Crystal	Symmetry	System	Theory	Remark	E − E_bulk per atom at 0 K [eV per atom]	Surface excess energy based on nominal area at 0 K [J/m²]
NiAl	Pm-3m	free-standing 1.94 nm diameter [110] nanowire, 102 atoms per repeat, as Al51Ni51	RPBE on rescaled r2SCAN geometries	not checked against measurements	0.286	1.83